DFT results

Within r²SCAN with HSE06 band edges, a substitutional Li impurity (Li_{C}) in cubic C (carbon) (Fd-3m) (under the most favourable growth conditions for the dopant, Δμ_Li = -0.26 eV and Δμ_C = 0.12 eV relative to the elemental phases) (remark: an unsure finite-size correction; not checked against measurements) is found to have a charge-state -2 formation energy (EF at the VB maximum) of 14.42 eV and a charge-state -3 formation energy (EF at the VB maximum) of 18.88 eV.
Within r²SCAN+rVV10, a t-Hf0.5Zr0.5O2 (101) slab in vacuum (P42/nmc, 2 cation layers) (indices in the a, b, c = 3.6, 3.6, 5.2 Å setting, Hf/Zr alternating plane by plane, after adsorption of 4 H2O per side per 45 Å² cell) (remark: not checked against measurements) is found to have a ΔE vs. bulk m-phase (P21/c) and free H2O at 0 K of -134.6 meV per cation and a parent-crystal ΔE vs. bulk monoclinic (P21/c) of 94.9 meV per cation.
the 180° polarization domain wall on the (100) plane of orthorhombic HfO2 (space group No. 29, Pca2_1) (with the tetragonal pattern reversed and the polar layers in register, at -2% biaxial strain across the polar axis) was studied in r²SCAN+rVV10 (remark: not checked against measurements), where its calculated bandgap energy (of a single domain, on the supercell's k-mesh) equals 4.97 eV, its calculated bandgap energy (with the walls, on the supercell's k-mesh) equals 4.74 eV, its VBM shift relative to a single domain equals 0.13 eV and its change in conduction band minimum from the single-domain value equals -0.09 eV.
Within r²SCAN + T-matrix and Boltzmann transport, a vanadium dopant on a Zn site in rhombohedral ZnInGaO4 (IGZO) (R3m) (ordered host, 1×10²⁰ defects per cm³ in charge state +3, excluding free-carrier scattering) (remark: this method missed its lab check on dopants that give free carriers; the defect's scattering is probably a little low; the real, disordered material conducts heat much less well) is found to have a lattice thermal conductivity perpendicular to the c axis at 300 K of 18.7 W/(m K) and a κph(300 K) along c of 13.7 W/(m K).
Within transition-state theory on RPBE//r²SCAN+rVV10, the reaction H* + H* → H2(g) (recombinative desorption) at the two atoms of one dimer (Ge-H and Ge-H) on otherwise clean Ge0.875Sn0.125(001)-2×1, strained to the lattice of Ge (−1.9%) (2.56 nm² cell) (remark: r2SCAN+rVV10 missed its lab check on barriers; a higher saddle may lie on the way; one random arrangement of the alloy; other bonds change too; the surface rearranged as it relaxed) is found to have a lg(k/s⁻¹) at 300 °C of -0.7, a lg(k/s⁻¹) at 400 °C of 1.5 and a lg(k/s⁻¹) at 500 °C of 3.1.
Within PBE0-D3(BJ)//ωB97X-D3(BJ), the reaction InCl3(NH3)(g) + e⁻ → InCl2(NH3)⁻(g) + Cl(g) (remark: not checked against measurements) is found to have a thermodynamic energy threshold E_thr at 0 K of 1.31 eV.
Within r²SCAN on r²SCAN+rVV10 geometries, niobium-doped 2H-MoSe2 (P63/mmc) at a doping level of 3.2×10²⁰ atoms/cm³ (2% Mo-site substitution) (layered bulk, neutral dopants in a periodic supercell, undoped r2SCAN+rVV10 lattice parameters, without SOC) (remark: not checked against measurements) is found to have a band velocity renormalization v/v_undoped at the Fermi surface (corrected for Brillouin-zone folding) of 0.97, a Bloch character of the unfolded band at the Fermi energy of 84 %, a proportion of the band's wavefunction weight on Nb sites at E = EF of 4.1 % and a replaced-atom character of the undoped band at the Fermi surface of 1.4 %.
Within rev-vdW-DF2//r²SCAN+rVV10, NH3 on α-cristobalite SiO2(101) with 2.4 trimethylsiloxy and 2.4 OH groups per nm² (undissociated, 0.61 molecules/nm²) (remark: not checked against measurements; one of several forms of this termination) is found to have an adsorption energy (negative if bound) of -0.72 eV.
gaseous IF6 (name: iodine hexafluoride) was studied in ωB97M-V//ωB97X-D3(BJ), where its contribution of fluorine 2p atomic orbitals to the molecular orbital holding the excess electron in the relaxed anion equals 74 %, its contribution of iodine 5s atomic orbitals to the molecular orbital holding the excess electron in the relaxed anion equals 19 %, its contribution of iodine 5p atomic orbitals to the molecular orbital holding the excess electron in the relaxed anion equals 5 % and its RMS orbital radius of the additional electron in the relaxed negative ion equals 2.0 Å.
the polar dissociation of an isolated ClF5 molecule to ClF4⁺ and F⁻ by electron impact was studied in B2GP-PLYP-D3(BJ)//ωB97X-D3(BJ) (remark: not checked against measurements), where its thermodynamic energy threshold E_thr at 0 K equals 9.43 eV.
a parallel bilayer of GaSe-type AlTe on InSe in AbbA BccB stacking (atomic planes listed from the bottom, A/B/C for anions, layers strained to share one in-plane unit cell) was studied in HSE06 on r²SCAN+rVV10 geometries (remark: not checked against measurements), where its calculated bandgap energy equals 1.66 eV.
Within PBE0-D3(BJ)//ωB97X-D3(BJ), the gas-phase dissociative electron attachment e⁻ + GaHEt2 → GaHEt⁻ + C2H5 (remark: not checked against measurements) is found to have a thermodynamic energy threshold E_thr at 0 K of 1.87 eV.
crystalline silicon (Fd-3m) with 9.2×10²⁰ cm⁻³ of aluminum impurities occupying 1.85% of the lattice sites (periodic dopants in charge state q = 0, undoped lattice parameters from r2SCAN, w/o SOC) was studied in HSE06 on r²SCAN geometries (remark: not checked against measurements), where its band velocity renormalization v/v_undoped at the Fermi surface (corrected for Brillouin-zone folding) equals 0.98, its Bloch character of the unfolded band at the Fermi energy equals 84 %, its proportion of the band's wavefunction weight on Al sites at E = EF equals 5.5 % and its replaced-atom character of the undoped band at the Fermi surface equals 1.9 %.
Within transition-state theory on optB88-vdW//r²SCAN+rVV10, HfCl4 adsorbed on a full inhibitor layer of aniline (bound by aniline → C6H6N* + H*; 4.5 per nm²) on bare TiSi2 (C54) (001) (1.57 nm² slab cell, gas phase at 10 Pa) (remark: not checked against measurements; the slab has a lower form; with estimated vibrations) is found to have a base-10 logarithm of the equilibrium fractional coverage of the intact adsorbate at 250 °C, without reactions of -9.9.
the perovskite modification of KTaO3 ((001) film at 0% biaxial strain, space group Pm-3m) was studied in r²SCAN+rVV10 (remark: not checked against measurements), where its mean distance between potassium and its coordinating neighbours equals 2.816 Å, its shortest K bond length equals 2.816 Å, its K effective coordination number equals 12.0, its largest potassium shift from the ideal position equals 0.00 Å, its mean distance between tantalum and its coordinating neighbours equals 1.991 Å and its shortest Ta bond length equals 1.991 Å.
Within r²SCAN + T-matrix and Boltzmann transport, a B dopant on a Si site (B_{Si}) in 4H-carborundum (4H phase, 1×10²⁰ cm⁻³ defects on Si h sites, charge state -1, at 300 K, within the RTA, without free-carrier scattering) (remark: this method missed its lab check on dopants that give free carriers; the defect's scattering is probably a little low) is found to have a frequency at which the cumulative κL reaches 50% of its total of 4.4 THz and a MFP at the 50% point of the phonon thermal conductivity accumulation function of 970 nm.
Within transition-state theory on rev-vdW-DF2//r²SCAN+rVV10, MoO2Cl2 adsorbed on a full inhibitor layer of trimethoxy(propyl)silane (bound by Si(nPr)(OMe)3 → SiC6H15O3* + ½ H2; 1.9 per nm²), less one molecule per cell, on bare Ru(0001) slab (in-plane cell area 1.57 nm²) (remark: not checked against measurements; with estimated vibrations) is found to have an Arrhenius activation energy for molecular desorption (400 °C) of 2.76 eV, a log10 of the molecular desorption rate constant in s⁻¹ at 250 °C of -9.2, a log10 of the molecular desorption rate constant in s⁻¹ at 400 °C of -3.3 and a log10 of the molecular desorption rate constant in s⁻¹ at 550 °C of 0.5.
an isolated Ti⁰–Co⁰ atom pair (pair energy minus the sum of the isolated-atom energies, lowest state found) was studied in scalar-relativistic Hartree-Fock (remark: not checked against measurements), where its interaction energy ΔE_int at 1.1 Å equals 38.98 eV, its interaction energy ΔE_int at 1.2 Å equals 25.49 eV, its interaction energy ΔE_int at 1.3 Å equals 17.50 eV, its interaction energy ΔE_int at 1.4 Å equals 13.11 eV, its interaction energy ΔE_int at 1.5 Å equals 10.35 eV and its interaction energy ΔE_int at 1.6 Å equals 7.926 eV.
W on Mo's site beside a vacancy of Te in free-standing monolayer 2H-MoTe2 was studied in HSE06 (remark: not checked against measurements), where its formation energy when neutral (from bcc W, bcc Mo and solid Te) equals 3.19 eV.
the gas-phase dissociative ionization e⁻ + tBuNH2 → CH3C(CH2)(CH3)NH2 + H⁺ + 2 e⁻ (parent molecule: tert-butylamine) was studied in B2GP-PLYP-D3(BJ)//ωB97X-D3(BJ) (remark: this method's mean absolute error is over its lab check's limit), where its thermodynamic energy threshold E_thr at 0 K equals 17.81 eV.
Within r2SCAN, interstitial Li in amorphous ZrSiO4 (net charge +1, mean of the cells) (remark: not checked against measurements; a learned potential made the glass) is found to have an Em for migration 10 Å away from the lowest-energy site of 1.05 eV.
an In vacancy decorated with 3 H atoms close to the a-Al2O3/bixbyite-In2O3(001) interface (in the bixbyite In2O3 region, d = 3.7 Å from interface 1) was studied in HISS (remark: one site in one model; the same calculation in HSE06 missed its lab check), where its charge-transition level (+1/0) above the valence band edge of bixbyite In2O3 equals 1.11 eV.
Within rev-vdW-DF2//r²SCAN+rVV10, the reaction Si-H* + AlMe2(OiPr) → Si-Me* + AlHMe(OiPr) (ligand's swap with surface hydrogen) on Si(100)-2×1 fully terminated by H–Si–Si–H dimers (A_cell = 1.18 nm²) (remark: not checked against measurements) is found to have an energy barrier relative to the adsorbed reactants of 1.02 eV, a saddle-point energy relative to the reactant asymptote of 0.46 eV, a back-reaction barrier from the surface-bound products of 0.84 eV and an overall barrier height including desorption, max(Ej − Ei) over all states i and later states j of 1.02 eV.
The reaction Si-O + H2O → Si-OH + H-O of one molecule with one Si-O bond in Si32P4O74 model of phosphosilicate glass with one phosphorus atom per eight silicon atoms (for cleavage of one 1.62 Å bond selected for a low transition-state energy, where the attacked Si has 4 O neighbors and the departing O has 2 Si neighbors, with an Si–O–Si angle of 132°) was studied in rev-vdW-DF2 on r²SCAN+rVV10 geometries (remark: not checked against measurements; the glass is a bond-switching model), where its pre-reactive complex energy relative to the separated reactants (free molecule and empty glass) equals -0.49 eV.